Simulation summary

We ran HSE06 on CaAgCuSi₂ (calcium silver copper silicide) (space group I4̄m2) (4.5 GPa) and found that its min. optical phonon freq. at Γ (imag. as negative) is 116.6 1/cm.
We ran PBEsol on CaGa₂P₂O₇ (space group R32) and found that its min. optical phonon freq. at Γ (imag. as negative) is 11.83 1/cm, its orientationally averaged electronic relative permittivity εr,∞ is 3.228, its orientationally averaged refractive index in the long-wavelength limit is 1.797 and its signed birefringence (nε − nω) is -0.078.
We ran PBEsol on intermetallic TiZnAl (space group Immm) and found that its min. optical phonon freq. at Γ (imag. as negative) is 94.30 1/cm, its e-ph coupling constant is 0.178 and its mean free path of electrons at room temperature is 10.18 nm.
When Ba₂Mg₂As₂O (space group I4/mmm) is calculated with r2SCAN, the min. optical phonon freq. at Γ (imag. as negative) is 69.36 1/cm.